GGA-PBEsol gives AuSn2Sb2 (space group Aea2) (-2% biaxial strain in the (001) plane) a half-trace of the in-plane stress tensor (compression negative) of -1.414 GPa.

PET-OMat-S (machine-learned potential) gives yttrium chromite (space group #167) (-1.5% (0001) biaxial strain) (remark: doubtful: the cells may differ in a second way, such as a distortion that only some of them made, so their differences needn't come from the stated change) a half-trace of the in-plane stress tensor (compression negative) of -6.196 GPa.